DFT results

Calculations on intermetallic Ca₂Au₂Zn (space group Immm) with r²SCAN yield a Zn NQCC (absolute value) of 19.7 MHz and a highest Zn NQR frequency of 5.89 MHz. Calculations on Ba₂Pd₆BSb (space group R3̄m) with r²SCAN yield a Pd NQCC (absolute value) of 91.1 MHz, a highest Pd NQR frequency of 26.1 MHz, an electric field gradient Vzz at B of 0.30 ×10²¹ V/m², an EFG asymmetry parameter η at the B site of 0.00, a B NQCC (absolute value) of 0.293 MHz and a highest B NQR frequency of 0.146 MHz. Calculations on Na3Mn3CrSe8 (space group R-3m) with r²SCAN yield a Mn NQCC (absolute value) of 4.16 MHz, a highest Mn NQR frequency of 1.23 MHz, an electric field gradient Vzz at Cr of 0.34 ×10²¹ V/m², an EFG asymmetry parameter η at the Cr site of 0.00, a Cr NQCC (absolute value) of 1.23 MHz and a highest Cr NQR frequency of 0.617 MHz. With r²SCAN, we obtain for InGa2SnS6 (space group C2/c) a Ga NQCC (absolute value) of 7.78 MHz, a highest Ga NQR frequency of 4.47 MHz, an electric field gradient Vzz at Sn of -2.66 ×10²¹ V/m² and an EFG asymmetry parameter η at the Sn site of 0.44. Calculations on intermetallic La₂PdAu₃Sn₄ (space group P4̄m2) with r²SCAN yield a Pd NQCC (absolute value) of 46.8 MHz and a highest Pd NQR frequency of 14.1 MHz. Calculations on NaTlCaBr6 (space group P-31c) with r²SCAN+rVV10 yield a Br NQCC (absolute value) of 201 MHz and a highest Br NQR frequency of 106 MHz. Calculations on intermetallic MgZrCo₂ (space group P4/mmm) with r²SCAN yield a Zr NQCC (absolute value) of 20.4 MHz, a highest Zr NQR frequency of 6.13 MHz, an electric field gradient Vzz at Co of -1.21 ×10²¹ V/m², an EFG asymmetry parameter η at the Co site of 0.00, a Co NQCC (absolute value) of 12.3 MHz and a highest Co NQR frequency of 2.63 MHz. Calculations on Ni2IrCu (space group Cmmm) with r²SCAN yield a Cu NQCC (absolute value) of 5.64 MHz and a highest Cu NQR frequency of 2.99 MHz. Calculations on SrNiSnAs (space group Cmcm) with r²SCAN yield a Ni NQCC (absolute value) of 5.03 MHz, a highest Ni NQR frequency of 2.59 MHz, an electric field gradient Vzz at Sn of -14.2 ×10²¹ V/m², an EFG asymmetry parameter η at the Sn site of 0.17, an electric field gradient Vzz at As of 22.6 ×10²¹ V/m² and an EFG asymmetry parameter η at the As site of 0.58. With r²SCAN, we obtain for TaNi2B4 (space group Immm) a Ni NQCC (absolute value) of 14.1 MHz and a highest Ni NQR frequency of 7.54 MHz. With r²SCAN, we obtain for K₃PdIn₃O₈ (potassium palladium indium oxide) (space group R3̄m) an In NQCC (absolute value) of 182 MHz and a highest In NQR frequency of 30.2 MHz. With r²SCAN, we obtain for intermetallic MgCuZn (space group P4̄m2) a Zn NQCC (absolute value) of 10.4 MHz and a highest Zn NQR frequency of 3.08 MHz. With r²SCAN, we obtain for CuAg₄S₂ (copper silver sulfide) (space group R3̄m) a S NQCC (absolute value) of 1.72 MHz and a highest S NQR frequency of 0.858 MHz. With r²SCAN, we obtain for intermetallic ThSc₂ (space group R3̄m) a Sc NQCC (absolute value) of 8.19 MHz and a highest Sc NQR frequency of 1.75 MHz. With r²SCAN, we obtain for intermetallic Ba₂PdCu (space group P2₁/m) a Cu NQCC (absolute value) of 25.7 MHz and a highest Cu NQR frequency of 13.8 MHz. Calculations on intermetallic LaPd₂Au₃ (space group Imm2) with r²SCAN yield a Pd NQCC (absolute value) of 174 MHz and a highest Pd NQR frequency of 52.2 MHz. With r²SCAN+rVV10, we obtain for CaScSb (calcium scandium antimonide) (space group P4/nmm) a Sc NQCC (absolute value) of 8.09 MHz, a highest Sc NQR frequency of 1.59 MHz, an electric field gradient Vzz at Sb of 4.24 ×10²¹ V/m², an EFG asymmetry parameter η at the Sb site of 0.28, a Sb NQCC (absolute value) of 55.7 MHz and a highest Sb NQR frequency of 16.5 MHz. With r²SCAN, we obtain for SrNdCuS₃ (strontium neodymium copper sulfide) (space group Pnma) a Cu NQCC (absolute value) of 4.67 MHz and a highest Cu NQR frequency of 2.36 MHz. With r²SCAN, we obtain for SrTiSi₂O₇ (space group C2) a Ti NQCC (absolute value) of 30.9 MHz, a highest Ti NQR frequency of 6.61 MHz, an electric field gradient Vzz at Si of -3.10 ×10²¹ V/m² and an EFG asymmetry parameter η at the Si site of 0.69. With r²SCAN, we obtain for HfTiSbP (space group P3̄m1) a Ti NQCC (absolute value) of 4.97 MHz, a highest Ti NQR frequency of 1.06 MHz, an electric field gradient Vzz at Sb of -5.43 ×10²¹ V/m², an EFG asymmetry parameter η at the Sb site of 0.00, a Sb NQCC (absolute value) of 71.3 MHz and a highest Sb NQR frequency of 21.4 MHz. With r²SCAN, we obtain for La₂Pd₆SnB (lanthanum palladium tin boride) (space group R3̄m) a Pd NQCC (absolute value) of 165 MHz, a highest Pd NQR frequency of 48.2 MHz, an electric field gradient Vzz at Sn of -10.3 ×10²¹ V/m², an EFG asymmetry parameter η at the Sn site of 0.00, an electric field gradient Vzz at B of -0.08 ×10²¹ V/m² and an EFG asymmetry parameter η at the B site of 0.00. With r²SCAN, we obtain for intermetallic ScTaPd₂Sn₂ (space group Pmn2₁) a Ta NQCC (absolute value) of 397 MHz and a highest Ta NQR frequency of 81.2 MHz. With r²SCAN, we obtain for BaLaCuSi₃ (barium lanthanum copper silicide) (space group Fmmm) a La NQCC (absolute value) of 9.68 MHz, a highest La NQR frequency of 1.97 MHz, an electric field gradient Vzz at Cu of 3.64 ×10²¹ V/m², an EFG asymmetry parameter η at the Cu site of 0.10, a Cu NQCC (absolute value) of 19.4 MHz and a highest Cu NQR frequency of 9.71 MHz. With r²SCAN, we obtain for Sc2MgPt9 (space group P4/mmm) a Mg NQCC (absolute value) of 0.239 MHz and a highest Mg NQR frequency of 0.072 MHz.